First-principles data

1. MgSiBi<sub>2</sub> (P4/mmm): DFT (r2SCAN) average volume per atom 25.2 A^3/atom